First-principles data

OFR2 predicts that Ni2GaGe2 in Pmmn (remark: doubtful: it includes the strain energy of another functional's geometry) has a formation enthalpy of -0.2 eV atom⁻¹.

r2SCAN+rVV10 gives LiSr4Fe3O12 in Im-3m (remark: doubtful) a spin polarisation near the Fermi level of -24.77 %.

SevenNet-0 (machine-learned potential) gives the (10-11) surface plane of Pd2Sn4Sb in R-3m (t_film = 7.7 Å) a surface energy γ of 0.3 J/m2.

BEEF-vdW predicts that the (010) surface of Mg2ZrIr3 in Cmmm (20.1 Å film) has a density of electronic states g(E) within roughly 0.2 eV on either side of the Fermi level of 0.440 states/eV per atom.